Task: estimate the TPSS result for K4Na4SiGe3As8 in C2 (remark: doubtful: it includes the strain energy of another functional's geometry).
Answer: mixing energy relative to KNaGeAs2 and KNaSiAs2 in the Ima2 structure 0.652 meV atom⁻¹